crystal, space group, system, method, computed bandgap energy [eV]
ordered PbSnSe1.5Te0.5, "P4mm, No. 99", -, B1WC, 0.9
ZnAc2O4, "I4/mmm, No. 139", "biaxially strained by +1% in the (001) plane, cell otherwise fixed", HSE06, 2.6
Ga4B3As7, "R3m, No. 160", -1% equibiaxial strain in (0001), r2SCAN, 0.5
Cd3Zn3Se5Te, "P3m1, No. 156", -, PBEsol, 0.4